Q: What does PBEsol on HSE06 geometries give for Si on B's site next to a vacancy of N in BN (F-43m) (charge -1, spin 1/2, about C1 symmetry, nucleus: N with 4 B at 1.55 to 1.58 Å, 1.55 Å from the atom with the most spin) (remark: the sign means little, as η is near 1)?
A: The e²Qq/h (¹⁴N) is -0.29 MHz.

Q: What does r²SCAN on HSE06 geometries give for the magnesium-vacancy pair (Mg_{Al}–v_{N}) in 2H-aluminium nitride (charge -1, spin 1/2, about Cs symmetry, nucleus: N with 4 Al at 1.88 to 1.90 Å, 1.9 Å from the atom with the most spin, mean of 2 alike)?
A: The e²Qq/h (¹⁴N) is 0.15 MHz and the net spin within the atom's Voronoi cell is 0.024 electrons.

Task: estimate the r²SCAN on HSE06 geometries result for the lithium-oxygen pair (Li_{Ga}–O_{N}) in wurtzite gallium mononitride (charge 0, spin 1/2, about Cs symmetry, nucleus: N with 4 Ga at 1.95 to 1.96 Å, 2.99 Å from the atom with the most spin, mean of 2 alike).
Answer: e²Qq/h (¹⁴N) 0.26 MHz and net spin within the atom's Voronoi cell 0.050 electrons

Task: estimate the r²SCAN on HSE06 geometries result for Rh on Si's site in β-Si3N4 (P63/m) (charge 0, spin 1/2, about Cs symmetry, nucleus: N with 2 Si at 1.69 to 1.71 Å and 1 Rh at 1.95 Å, 1.95 Å from the atom with the most spin, mean of 2 alike).
Answer: e²Qq/h (¹⁴N) -2.65 MHz and net spin within the atom's Voronoi cell 0.094 electrons